Simulation summary

r2SCAN+rVV10 run on As2S5 (space group #15) finished: band-gap shift per unit pressure = -137 meV/GPa, calculated bandgap volume deformation potential α_V = 1.77 eV, calculated volume deformation potential of the minimum direct band gap = 0.52 eV, bulk modulus = 12.9 GPa
r2SCAN+rVV10 run on NH4B3H8 (space group Cmcm) finished: minimum nitrogen–hydrogen bond distance d_min = 1.02 angstrom, minimum hydrogen–boron bond distance d_min = 1.20 angstrom